Simulation summary

| crystal | symmetry | method | remark | formation energy [eV per atom] |
|---|---|---|---|---|
| CrCo3 | Pm-3m, cubic | RPA@PBEsol | doubtful: it includes the strain energy of another functional's geometry | 0.13 |
| ZrTiZnGa | I-4m2, tetragonal | DFT (LDA) | - | -0.42 |
| NbRuC | P3m1, trigonal | RPA@r²SCAN | - | -0.06 |
| Y2H2ClI3 | P3m1 | SCAN | doubtful: it includes the strain energy of another functional's geometry | -1.63 |